According to PET-OMAD, harmonic (on a structure that the potential relaxed and DFT didn't), IrZn (space group P6̄m2) (element: Zn) has a lowest optical phonon at Γ (negative if imaginary) by a learned potential of 123 cm⁻¹, a highest phonon at Γ without the LO shift by a learned potential of 257 cm⁻¹, a lowest phonon among the waves that double the cell (negative if imaginary) by a learned potential of 64 cm⁻¹, a most imaginary phonon (negative, or 0 if there is none) by a learned potential of 0 cm⁻¹, a top of the phonon spectrum by a learned potential of 257 cm⁻¹ and a mean phonon frequency by a learned potential of 148 cm⁻¹.